{"compound": "wurtzite GaN", "system": "Cd_Ga–Fe_Ga center, charge 0, spin 2, about C1 symmetry, nucleus: Ga with 4 N at 1.93 to 1.95 Å, 3.23 Å from the atom with the most spin", "method": "DD-PBE0 on HSE06 geometries", "quadrupole coupling eQVzz/h of ⁶⁹Ga [MHz]": 10.7, "net spin on the atom (in its Voronoi cell) [electrons]": 0.016}